DFT results

Within r²SCAN+rVV10, one Sr atom on free-standing monolayer 1H-WS2 with two neighbouring S vacancies in the upper face (at the transition state for passing through) is found to have a sheet deformation energy of 7.65 eV.